{"compound": "pristine (010) surface of β-Ga₂O₃", "system": "ordered monolayer of the sulfonic acid C6H6O3S (R-SO3H → RSO3* + H*, R = phenyl, H* on a surface anion), 1.46 molecules/nm², 1 per cell", "method": "BEEF-vdW on rev-vdW-DF2 geometries", "remark": "not checked against measurements; the uncoated surface has a lower, rebuilt form", "grafting energy per molecule from the vapour onto the ungrafted surface (favourable when negative) [eV]": -3.25}